{"formula": "tetragonal V4Ru4Ir5(100) surface", "sg": "I4/m, #87", "case": "14.5 Å thick", "xc": "hybrid DFT (HSE06)", "work function [eV]": 4.6}
{"formula": "trigonal In3Ga5TeSe7", "sg": "P3m1, #156", "case": "neutral point defect V_Ga (site 1 of 5), vs. pure elements, 48 atoms/cell", "xc": "r2SCAN+D4", "formation energy [eV]": 3.2}
{"formula": "monoclinic MnAuO3(100) surface", "sg": "P2_1/m, #11", "case": "13.3 Å thick", "xc": "hybrid DFT (HSE06)", "remark": "not the ground state; doubtful: it includes the strain energy of another functional's geometry", "surface energy [J/m2]": 1.8}
{"formula": "RuCuAl4", "sg": "P4/mmm", "case": "neutral Cu vacancy, under +0.75% of biaxial strain in the (001) plane, 24-atom cell", "xc": "DFT-PBEsol", "mean outward shift of the defect site's first shell of neighbours [Å]": 0.013, "largest shift of a host atom [Å]": 0.013}
{"formula": "K3Cl2I", "sg": "P-3m1", "case": "(11-20) surface, 9.2 Å film", "xc": "DFT-PBEsol", "electron affinity [eV]": 1.6}
{"formula": "trigonal MgCd3SeTe3(11-20) surface", "sg": "P3m1, #156", "case": "11.3 Å thick", "xc": "r2SCAN+D4", "remark": "doubtful: it includes the strain energy of another functional's geometry", "surface energy [J/m2]": 0.3}
{"formula": "orthorhombic GST124 (GeSb2Te4)", "sg": "Pbam, #55", "case": "two-dimensional structure, 2-layer", "xc": "DFT (r2SCAN)", "ionization potential [eV]": 4.3}
{"formula": "Al2PAs", "sg": "P3m1", "case": "neutral P vacancy (site 2 of 4), 64-atom cell", "xc": "DFT (r2SCAN)", "remark": "doubtful: the moment doesn't fit the electron count, so bands are partly filled on this k-mesh", "net spin moment of the cell [μB]": 0.778, "largest spin moment on one atom [μB]": 0.079}
{"formula": "monoclinic PtCuZn3(001) surface", "sg": "C2/c, #15", "case": "4.3 Å thick", "xc": "DFT-PBEsol", "surface energy [J/m2]": 1.2}
{"formula": "monoclinic Cs2SrZn2S4(010) surface", "sg": "C2/m, #12", "case": "4.1 Å thick", "xc": "DFT-PBEsol", "electron affinity [eV]": 2.0}
{"formula": "trigonal HfSnSe4", "sg": "P-3m1, #164", "case": "point defect Ga_Hf, 1/4 substitution", "xc": "rev-vdW-DF2", "remark": "doubtful", "substitution energy [eV]": 3.7}
{"formula": "monoclinic aluminum niobate", "sg": "C2/m, #12", "case": "point defect Re_Nb, 1/6 substitution", "xc": "hybrid DFT (HSE06)", "remark": "doubtful", "largest spin moment on one atom [μB]": 0.931}
{"formula": "orthorhombic tin monosulfide (SnS)", "sg": "Cmc2_1, #36", "case": "two-dimensional structure, 1L", "xc": "OFR2", "ionization potential [eV]": 4.7, "measured": "SnS (Pnma): ionisation energy = 4.71 eV (single crystal, 300 K, XPS)"}
{"formula": "tetragonal Pb2SeTe(100) surface", "sg": "I4_1/amd, #141", "case": "9.4 Å thick", "xc": "HISS", "ionization potential [eV]": 4.8}
{"formula": "monoclinic CuAg3Cd2Ge2Te8", "sg": "C2, #5", "xc": "DFT-PBEsol", "energy of mixing from Cu2CdGeTe4 and Ag2CdGeTe4 in the I-42m structure [meV/atom]": 1.537}
{"formula": "tetragonal WNi4", "sg": "I4/m, #87", "xc": "HSEsol", "density of states within about 0.4 eV of the Fermi level [states/eV per atom]": 0.534}